Computed values

Compound & Space group & Case & Functional & Remark & Result \\
\hline
gas-phase dissociative electron attachment e⁻ + Al(OEt)3 → Al(OEt)2⁻ + OEt & - & - & PBE0-D3(BJ)//ωB97X-D3(BJ) & not checked against measurements; a structure keeps a stray imaginary mode & thermochemical threshold at 0 K 3.15 eV \\
gas-phase reaction SeH(OtBu) → SeH + OtBu & - & - & a collision-limit estimate on CCSD(T)//PBE0-D3(BJ) & not checked against measurements & common logarithm of an upper bound on the high-pressure-limit rate constant in s⁻¹ at 200 °C -6.7; common logarithm of an upper bound on the high-pressure-limit rate constant in s⁻¹ at 300 °C -2.5; common logarithm of an upper bound on the high-pressure-limit rate constant in s⁻¹ at 400 °C 0.5 \\
bare C54-TiSi2(001) & - & reaction Ru(dmbd)(CO)3 → C9H9O3Ru* + H* (by C-H scission; Ru(dmbd)(CO)3 = tricarbonyl(2,3-dimethylbutadiene)ruthenium), 1.57 nm² cell, gas at 10 Pa & transition-state theory on optB88-vdW//r²SCAN+rVV10 & r2SCAN+rVV10 missed its lab check on sticking probabilities; other bonds change too; the slab has a lower form & activation energy for reaction out of the adsorbed state from the Arrhenius equation at 250 °C 0.99 eV; log10 of the rate constant from the adsorbed state in s⁻¹ at 250 °C 2.0; base-10 logarithm of the reverse rate coefficient in s⁻¹ at 250 °C 9.2; log10 of the reaction probability per surface collision at 250 °C 0.0 \\
amorphous InGaZnO$_4$ generated with a cooling rate of 3 K/ps & - & Ga atom (bonded to 4 O at 1.79 to 1.87 Å), quenched sample no. 5, free of defects & HSE06 on r²SCAN geometries & such values missed their lab check; a learned potential made the glass & gallium-71 quadrupolar coupling C_Q 22.5 MHz \\
sellaite (magnesium difluoride) & - & Hf replacing Mg & DD-RSH-CAM & spin-orbit coupling matters here, and is left out; less sure for a partly filled d or f shell; the host's gap may be too wide & transition level ε(2-/-) measured from the VBM 13.59 eV; transition level ε(2-/-) measured down from the CBM 0.61 eV \\
baddeleyite-type hafnium(IV) oxide & - & Fe replacing Hf, charge +2, spin 3, about C1 symmetry, nucleus: O with 3 Hf at 2.14 to 2.21 Å, 2.91 Å from the atom with the most spin & HSE06 & a lower, rearranged state exists & ¹⁷O hyperfine coupling (A$_{xx}$ + A$_{yy}$ + A$_{zz}$)/3 -8.20 MHz; uniaxial hyperfine constant b of the oxygen-17 nucleus (A∥ = a + 2b) -20.1 MHz; ¹⁷O quadrupole coupling constant -12.7 MHz; quadrupolar asymmetry parameter η$_Q$ 0.03; net spin within the atom's Voronoi cell 0.767 electrons; local s-channel spin population (PAW-sphere projection) 0.012 electrons \\
amorphous SiO$_2$ film surface with an areal OH density of 4.1/nm² & - & HfCl4 adsorbed on a full inhibitor layer of butylphosphonic acid (bound by BuPO3H2 + OH* → PC4H10O3* + H2O; 3.4 per nm²), 1.45 nm² supercell & transition-state theory on HSE06-D3(BJ)//r²SCAN+rVV10 & not checked against measurements; one patch of a glass that a learned potential made; the slab has a lower form; with estimated vibrations & activation energy for molecular desorption from the Arrhenius equation at 250 °C 1.96 eV; log10 k$_{des}$ (k$_{des}$ in s⁻¹) for desorption of the intact molecule at 150 °C -6.2; log10 k$_{des}$ (k$_{des}$ in s⁻¹) for desorption of the intact molecule at 250 °C -1.7; log10 k$_{des}$ (k$_{des}$ in s⁻¹) for desorption of the intact molecule at 350 °C 1.3 \\
H diffusion toward the bulk at the Mo(110) surface & - & 1.8 H atoms per nm², from the lowest-energy site up to 2.15 Å below the surface to the lowest-energy site 2.15–4.3 Å below it, without tunneling & BEEF-vdW + harmonic transition-state theory on rescaled rev-vdW-DF2 geometries and vibrations & - & log10 of the rate coefficient in 1/s at 200 °C 10.8; log10 of the rate coefficient in 1/s at 300 °C 11.2; log10 of the rate coefficient in 1/s at 400 °C 11.6 \\
zinc-blende AlAs & F-43m & Al on As's site, in its lowest form at each charge & DD-r²SCAN & not checked against measurements & lowest eigenvalue of the elastic dipole tensor in charge state 0 (positive for lattice expansion) 2.8 eV; median of the three elastic dipole tensor eigenvalues for the defect with charge 0 (positive when the crystal tends to expand) 3.8 eV; elastic dipole tensor, max. principal value (q = 0, > 0 for expansion) 8.8 eV \\
gas-phase dissociative ionization e⁻ + SiMe3(NHtBu) → SiMe2(NHtBu)⁺ + CH3 + 2 e⁻ & - & - & B2GP-PLYP-D3(BJ)//ωB97X-D3(BJ) & not checked against measurements & thermochemical threshold at 0 K 9.13 eV \\
LuPdAl & P-62m & (0001)-oriented single crystal, current in the (0001) plane at 90° to [11-20], completely diffuse boundary scattering at the surfaces & PBEsol + a Boltzmann size-effect model & not checked against measurements; its bulk resistivity comes from a calculation that missed its lab check; the lattice has imaginary phonons at 295 K in one or more functionals & line resistivity at 295 K (5 nm CD, aspect ratio 1) 71.7 μΩ cm; line resistivity at 295 K (10 nm CD, aspect ratio 1) 54.8 μΩ cm; line resistivity at 295 K (20 nm CD, aspect ratio 1) 46.4 μΩ cm \\
decomposition of surface-bound CH$_3$C(C)CH$_2$ to surface-bound CH$_3$CC and CH$_2$ on aluminum-terminated Al$_3$Ta(110) & - & - & rev-vdW-DF2 & not checked against measurements & reaction energy with each species adsorbed separately 0.50 eV \\
sinoite (disilicon dinitride oxide) & - & interstitial H atom next to C replacing N, net charge 0 e & r²SCAN & such values missed their lab check & O 1s initial-state CLS (binding-energy scale, perfect-crystal reference) of one atom at a distance of 2.6 Å from the defect centre -0.02 eV; O 1s initial-state CLS (binding-energy scale, perfect-crystal reference) of one atom at a distance of 2.7 Å from the defect centre -0.05 eV; ΔE$_B$(N 1s) relative to the perfect crystal (initial state, mean of 2 atoms 2.8 Å from the defect centre) -0.04 eV; N 1s initial-state CLS (binding-energy scale, perfect-crystal reference) of one atom at a distance of 2.9 Å from the defect centre -0.11 eV; O 1s initial-state CLS (binding-energy scale, perfect-crystal reference) of one atom at a distance of 3.0 Å from the defect centre 0.05 eV; initial-state N 1s core-level binding-energy shift relative to the perfect crystal (single atom 3.1 Å from the defect center, lower value of the 2 inequivalent sites at that distance) -0.03 eV \\
gas-phase dissociative ionization e⁻ + HfCp(NMe2)3 → Hf(NMe2)3⁺ + Cp + 2 e⁻ & - & - & r²SCAN-D4//ωB97X-D3(BJ) & not checked against measurements & thermochemical threshold at 0 K 9.37 eV \\
Ta & Im-3m & (4 3 -1) surface, unreconstructed, vicinal to (110) & r²SCAN+rVV10 on rescaled PBEsol geometries & not checked against measurements; run without spin, though a magnetic state lies lower & surface energy 3.05 J m-2 \\
P21/c Hf$_{0.5}$Zr$_{0.5}$O$_2$ co-doped with 6.25% Gd and 3.12% Ce on the cation sublattice, charge-compensated by vacancies on 1.56% of O sites & - & cell and ions relaxed to zero stress, single Zr$_{15}$Hf$_{14}$Gd$_2$CeO$_{63}$ SQS cell & r²SCAN & - & one third of the trace of the static dielectric tensor at fixed strain 19.3; smallest principal component of the clamped static dielectric tensor 16.5; intermediate principal static dielectric constant (strain-clamped) 19.7; largest principal static ε$_r$ at constant strain 21.7 \\
OH-terminated amorphous Al$_2$O$_3$ (7.2 groups/nm²) bearing O-Ru(PhEt)(Et-chd·H)* formed from Ru(PhEt)(Et-chd) and O-H* & - & reaction Ru(PhEt)(Et-chd·H)* + H2 → Ru(Et-chd·H)(H2)* + PhEt (with further changes of bonds), 1.11 nm² supercell & r²SCAN+rVV10 & one patch of a glass that a learned potential made; the slab has a lower form & lower bound on the imaginary frequency along the reaction coordinate at the transition state 235 cm-1; ΔZPE‡ relative to the separated reactants 0.07 eV \\
gas-phase dissociative ionization e⁻ + CH3CO → CMe⁺ + O + 2 e⁻ & - & parent molecule: acetyl radical & ωB97M-V//ωB97X-D3(BJ) & not checked against measurements & thermochemical threshold at 0 K 16.13 eV \\
reaction CoH(PF3)4(g) + AlI3(g) → CoAl(s) + 4 PF3(g) + 1/2 H2(g) + 3/2 I2(g) & - & - & r²SCAN+rVV10//rev-vdW-DF2 & this method missed its lab check, putting depositions too far uphill & reaction energy from total electronic energies 4.76 eV; ΔG at 200 °C with each gas at 1 bar 1.67 eV; ΔG at 300 °C with each gas at 1 bar 1.09 eV; ΔG at 400 °C with each gas at 1 bar 0.52 eV \\
4H-carborundum & P6$_3$mc & O replacing C next to O replacing C, most stable geometry for each charge state & r²SCAN & not checked against measurements & relaxation volume in charge state 0 3.3 Å3; formation energy sensitivity to equibiaxial tensile strain in the (001) plane for the defect with charge 0, ∂E$_{form}$/∂ε -83 meV/%; dE_f/dε for uniaxial stress ∥ [100] (ε > 0 in tension, q = 0, min. over orientations) -156 meV/%; rate of change of the formation energy with uniaxial-stress tensile strain along [100], q = 0, highest value over orientations 68 meV/% \\
hydrogen interstitial defect in a-Ga-Zn-O, Ga/Zn = 2/1 & - & -1 charge state, H coordinated to two Zn (1.75, 1.77 Å) and one Ga (2.03 Å), nearest O 2.41 Å from H & r²SCAN & a learned potential made the glass; this method's wavenumbers just missed their lab check & highest-frequency H vibrational mode (harmonic) 1397 cm-1; net charge on H by Bader partitioning -0.51 e \\
SbCl$_2$(NCO)⁻(g) → SbCl(NCO)⁻(g) + Cl(g) & - & - & ωB97M-V//ωB97X-D3(BJ) & not checked against measurements & fragmentation energy at 0 K 3.36 eV \\
Si(100)-(2×1), with one H on each dimer atom & - & reaction PCl3 → PCl2* + Cl* (opening one of the surface's Si-Si bonds), 1.18 nm² cell, gas at 10 Pa & transition-state theory on ωB97M-V//r²SCAN+rVV10 & r2SCAN+rVV10 missed its lab check on sticking probabilities; with estimated vibrations & log10 of the rate constant from the adsorbed state in s⁻¹ at 250 °C -5.2 \\
an extra Al atom in amorphous SiOₓ with x = 1.75 & - & charge +1, mean over cells & DD-PBE0 on r²SCAN geometries & not checked against measurements; the glass is a bond-switching model & E$_m$ (10 Å, from lowest-energy site) 2.22 eV \\
gas-phase dissociative ionization e⁻ + MoCp2H → MoCp2⁺ + H + 2 e⁻ & - & - & ωB97M-V//ωB97X-D3(BJ) & not checked against measurements & thermochemical threshold at 0 K 8.48 eV \\
adsorbate-free Cu(111) & - & In atom (bonded to 3 C, and to 3 Cu of the surface) of intact adsorbed InMe3, surface coverage 1.14 nm⁻² & r²SCAN ΔSCF on r²SCAN+rVV10 geometries & its lab check passed, but had no case like this; its calibration, in a metal, may not carry over; at best metastable, as a reacted form is lower & indium 3d5/2 electron binding energy below the Fermi level after calibration against a single experimental peak 443.03 eV \\
gaseous SnFBr2⁺ & - & singlet, cation of: dibromofluorotin & ωB97X-D3(BJ) & - & net Hirshfeld charge on the Sn atom 0.90 e; net Hirshfeld charge on the F atom -0.20 e; per-atom Br Hirshfeld charge 0.15 e \\
isolated neutral Zr–Bi diatomic system & - & lowest electronic state found, relative to the separated-atom limit & scalar-relativistic r²SCAN & not checked against measurements & interatomic potential energy U(r) at r = 0.8 Å 757.3 eV; interatomic potential energy U(r) at r = 0.9 Å 468.5 eV; interatomic potential energy U(r) at r = 1 Å 300.1 eV \\
reaction ZnCl$_2$(g) + Si$_2$H$_6$(g) → Zn(SiH$_3$)Cl(g) + SiH$_3$Cl(g) & - & - & transition-state theory with Eckart tunneling on PW6B95-D3(BJ)//ωB97X-D3(BJ) & not checked against measurements & log10(k$_∞$/cm³ molecule⁻¹ s⁻¹) at 100 °C -28.3; log10(k$_∞$/cm³ molecule⁻¹ s⁻¹) at 200 °C -25.1; log10(k$_∞$/cm³ molecule⁻¹ s⁻¹) at 300 °C -23.0; log10(k$_∞$/cm³ molecule⁻¹ s⁻¹) at 400 °C -21.4 \\
elemental ruthenium (Ru) & P6$_3$/mmc & interstitial sulfur at the basal-plane ⟨a⟩-type edge dislocation, 1/3⟨11-20⟩(0001) slip system, line direction ξ = ⟨1-100⟩, 1 defect per 9.3 Å of line length & PBEsol & - & nearest-neighbor distance of S at the dislocation core 2.2 Å; Löwdin atomic charge of S at the dislocation core 0.16 e; distance r from the core center, most stable site 2.3 Å; excess Voronoi cell volume at its preferred segregation site in the solute-free core 7.3 % \\
gaseous ZrF(OH) & - & name: fluoro(hydroxo)zirconium & ωB97M-V//ωB97X-D3(BJ) & a ground state's spin is unsure; not a one-electron transition, so may not be a spectrum's first strong band & zirconium 4d content of the orbital vacated by vertical electron removal 90 %; proportion of the orbital vacated on vertical ionisation lying outside the occupied shells of the free atoms 8 %; √⟨r²⟩ of the orbital emptied upon vertical ionization 1.4 Å \\
amorphous In-Zn oxide (In:Zn = 2:1) & - & O atom (bonded to 2 In and 2 Zn at 2.01 to 2.26 Å), defect-free, quenched sample 2 & HSE06 on r²SCAN geometries & such values missed their lab check; a learned potential made the glass; the sign means little, as η is near 1 & C_Q (e²qQ/h) of ¹⁷O -2.44 MHz \\